| Crystal | Case | Method | Remark | Quadrupole coupling constant C_Q of ¹¹⁵In [MHz] | Asymmetry parameter of the nuclear quadrupole interaction |
|---|---|---|---|---|---|
| InGaZnO$_{4}$ (amorphous, low density, 5.53 g/cm³) | In atom (bonded to 5 O at 2.06 to 2.25 Å), pristine structure from quench run 7 | DFT-r2SCAN | such values missed their lab check, which had only other elements; a learned potential made the glass | 139 | 0.50 |